{"formula": "ZrHfO4", "sg": "Pc", "xc": "PBE", "minimum distance from Zr to its nearest neighbors [Å]": 2.049, "distance from Zr to its farthest first-shell neighbor [Å]": 2.294}
{"formula": "Ti3ZrO8", "sg": "C222", "case": "strained +2.4% in shear between [100] and [010]", "xc": "PBE", "minimum distance from Zr to its nearest neighbors [Å]": 2.059, "distance from Zr to its farthest first-shell neighbor [Å]": 2.127}